Simulation summary

zincblende gallium(III) phosphide [F4̄3m], V_Ga–Si_Ga pair, lowest formation energy configuration for each q | HSE06 (remark: it may have changed its form; not checked against measurements) | transition level above the valence band top at -2% biaxial strain in the (001) plane in the most favourable orientation (-1/-2): 0.849 eV